Computed values

HSEsol gives a trigonal BaCa2Br6(11-20) slab (P-31m) (14.7 Å thick layer) a theoretical minimum direct band gap of 5.444 eV.

r2SCAN+rVV10 gives a neutral Al-on-Sn antisite in Sr3Al2SnGe (Imm2) (35-atom cell) a DOS within ~0.4 eV of EF of 0.288 states/eV per atom.